Calculated properties

We ran MS1 on a neutral vacancy on the Hg sublattice in tetragonal ordered Cd0.5Hg0.5Se (I-42d, No. 122) (32-site supercell, all Δμ = 0 relative to the elemental phases) (remark: doubtful: it includes the strain energy of another functional's geometry) and found that its energy of formation is 2.34 eV.

When orthorhombic Pd3W (Pmmn, No. 59) is calculated with SevenNet-0 (machine-learned potential), the lowest zone-centre optic mode frequency (negative when imaginary) is 75.37 cm⁻¹.

We ran PET-MAD-S 1.6 (machine-learned potential) on Na substituting for Zr in rhombohedral Zr2Be17 (R-3m, No. 166) (1/4 substitution) and found that its ΔE_sub is 3.80 eV.

When the (110) surface of TiNiZnIn (F-43m) (8.7 Å film) is calculated with MVS, the valence band maximum below the vacuum level is 4.67 eV.

When cubic Bi3In4Sb (P-43m, No. 215) is calculated with MACE-MPA-0 (machine-learned potential), the ΔH_mix relative to InSb (F-43m) and InBi (F-43m) is 3.314 meV atom⁻¹.

When triclinic Bi2SnAu2 (P-1, No. 2) is calculated with DFT (PBEsol), the electronic density of states near the Fermi level (within about 0.4 eV) is 0.425 states/eV per atom.

When trigonal AlGa6InN8 (P3m1, No. 156) is calculated with B1WC, the calculated largest energy gap near the Fermi level is 2.059 eV and the calculated energy gap between occupied and unoccupied states is 2.059 eV.

When a (100)-oriented tetragonal GaZnCa6 surface (I4/mmm, No. 139) (10.5-Å-thick slab) is calculated with DFT (PBEsol), the electron work function is 2.95 eV.

When a (110)-oriented cubic CoMoNb2 surface (Fm-3m, No. 225) (4.4-Å-thick slab) is calculated with HSE06 hybrid DFT (remark: doubtful: it includes the strain energy of another functional's geometry), the surface energy per unit area is 2.70 J m⁻².

When trigonal Fe3La2 (P-3m1, No. 164) is calculated with DFT (PBEsol), the c13 is 10.44 GPa, the c33 is 27.32 GPa, the c44 is 5.50 GPa, the largest single-site spin moment (m_max) is 1.644 μ_B and the Poisson's ratio ν_H in the Hill approximation is 0.287.

When orthorhombic Ni2PtFe3 (Cmmm, No. 65) is calculated with DFT (PBEsol), the a-axis lattice constant is 3.605 angstrom, the b lattice parameter is 10.70 angstrom, the unit-cell parameter c is 3.633 angstrom, the ρ is 11.37 g/cm^3, the mean NN distance is 2.496 angstrom and the shortest interatomic distance d_min is 2.457 angstrom.

When Sb substituting for S (site 3 of 5) in Pb3Zn2S5 (Cm) (1 in 15) is calculated with sX-LDA, the calculated largest energy gap near the Fermi level is 0.769 eV, the calculated energy gap between occupied and unoccupied states is 0.000 eV and the largest single-site spin moment (m_max) is 0.306 μ_B.

We ran MACE-MPA-0 (machine-learned potential) on the (010) surface of InGa2Sb3 (Cmc21) (11.4 Å film) and found that its surface energy per unit area is 0.35 J m⁻².

When Nb4SeS11 (Pm) is calculated with N12-SX, the calculated E_g is 0.00 eV.

We ran HSE06 hybrid DFT on a neutral vacancy on the P sublattice (site 2 of 4) in monoclinic B7P4AsSb2 (Cm, No. 8) (28-site supercell, all Δμ = 0 relative to the elemental phases) (remark: doubtful: it includes the strain energy of another functional's geometry) and found that its energy of formation is 6.25 eV.

We ran DFT (PBEsol) on La substituting for Ce in a sheet of CeH2P2O6 (1/4 substitution) and found that its electron work function is 6.87 eV.

When rhombohedral AlGa6N7 (R3m, No. 160) is calculated with HSE06 hybrid DFT (remark: doubtful: it includes the strain energy of another functional's geometry), the heat of formation is -0.73 eV per atom.

We ran DFT (PBEsol) on ScAg3P2O8 (C2/m) (remark: doubtful) and found that its harmonic mean of the directional hole effective masses is 3.069 m_e.

When a (11-20)-oriented hexagonal SnTaSe2 surface (P-6m2, No. 187) (8.5-Å-thick slab) is calculated with HSE06 hybrid DFT, the electronic density of states near the Fermi level (within about 0.2 eV) is 0.267 states/eV per atom.

When Cr substituting for Cu in monoclinic AuCuF5 (C2/c, No. 15) (1/4 substitution) is calculated with optB88-vdW (remark: doubtful: the run may have ended in a false, metastable or unconverged electronic or spin state), the net spin magnetisation per cell is 3.044 μ_B and the largest single-site spin moment (m_max) is 2.501 μ_B.

When cubic AlCu2Pd (F-43m, No. 216) is calculated with r2SCAN meta-GGA, the a-axis lattice constant is 5.920 angstrom, the ρ is 8.338 g/cm^3, the mean NN distance is 2.564 angstrom and the shortest interatomic distance d_min is 2.564 angstrom.

When tetragonal Ni5Pd2Fe (I4/mmm, No. 139) is calculated with HSE06 hybrid DFT, the calculated E_g is 0.00 eV.

When monoclinic SnAu2Sr2 (C2/m, No. 12) is calculated with r2SCAN+rVV10, the electronic density of states near the Fermi level (within about 0.4 eV) is 0.295 states/eV per atom.

We ran DFT (PBEsol) on Cd substituting for Sc in monoclinic Tl2ScLaSe4 (P2/m, No. 10) (1/4 substitution) and found that its ΔE_sub is 3.69 eV.

We ran r2SCAN meta-GGA on a neutral O vacancy (site 8 of 12) in V5O12 (P1) (34-atom cell) and found that its net spin magnetisation per cell is 4 μ_B and its largest single-site spin moment (m_max) is 0.765 μ_B.

We ran HSE06 hybrid DFT on Fe substituting for Mg in LiNbO3-type TiMgO3 (1/8 substitution) and found that its calculated energy gap between occupied and unoccupied states is 2.155 eV, its net spin magnetisation per cell is 4 μ_B and its largest single-site spin moment (m_max) is 3.596 μ_B.

We ran TM on orthorhombic WScO4 (Cmmm, No. 65) (remark: doubtful: it includes the strain energy of another functional's geometry) and found that its heat of formation is -2.63 eV per atom.

We ran HISS on a (11-20)-oriented hexagonal Hf3O surface (P6322, No. 182) (11.0-Å-thick slab) and found that its calculated E_g is 0.00 eV.

We ran HSE06 hybrid DFT on a neutral Sc-on-Ag antisite defect in rhombohedral AgScTe2 (R3m, No. 160) (28-site supercell, all Δμ = 0 relative to the elemental phases) (remark: doubtful: it includes the strain energy of another functional's geometry) and found that its energy of formation is -0.13 eV.

We ran optB86b-vdW on hexagonal MoN (P63/mmc, No. 194) and found that its electronic density of states near the Fermi level (within about 0.4 eV) is 0.449 states/eV per atom.

When the (10-10) surface of YAgAl4Ge2 (R-3m) (3.6 Å film) is calculated with r2SCAN meta-GGA, the electron work function is 4.32 eV.

We ran PET-OMAD-S (machine-learned potential) on trigonal Sn6PdBa2 (P-3m1, No. 164) and found that its arithmetic mean of the Voigt and Reuss shear moduli is 22.81 GPa, its Hill-averaged Young's modulus is 57.80 GPa, its c11 is 62.33 GPa, its c12 is 23.45 GPa, its c13 is 28.90 GPa and its c33 is 93.88 GPa.